Crystal; Theory; Energy relative to wurtzite [meV per atom]
zinc-blende gallium nitride; PBE+D3(BJ); 6.34